Calculated properties

Task: estimate the RPBE//rev-vdW-DF2 result for dissociation of adsorbed Ir(CH₂CHCHCH₂) into Ir* and CH₂CHCHCH₂* on Ir(111).
Answer: activation energy (E_a) relative to the adsorbed reactant state 1.67 eV

Q: What does r2SCAN+rVV10 give for the reaction AlI* + F* + HI(g) → AlI2* + HF(g) at a top Al atom (originally bonded to 3 O and 3 F) on F-terminated α-Al₂O₃(0001) (15.3 F/nm²) (simulation cell with a 1.37 nm² cross-section parallel to the surface) (remark: not checked against measurements)?
A: The ΔE_uptake of the ligand is 1.99 eV.

Q: What does r2SCAN+rVV10 give for TiBr₄ on unpassivated C54-TiSi₂(001) (coverage 0.64 × 10¹⁴ cm⁻², molecular state) (remark: partly dissociated, with a bond stretched by over 18%; the thin slab distorts; the surface is metastable, as it has a lower form)?
A: The net QTAIM charge of the adsorbate is -1.14 e and the work function shift upon adsorption is 0.48 eV.

Q: What does PW6B95-D3(BJ)//ωB97X-D3(BJ) give for the exit-channel complex of the gas-phase ZrCl₄ + Al(C₂H₅)₃ → Zr(C₂H₅)Cl₃ + Al(C₂H₅)₂Cl ligand exchange (singlet spin state) (remark: not checked against measurements)?
A: The relative enthalpy ΔH at 298 K (isolated reactants taken as zero) is -93.2 kJ mol⁻¹.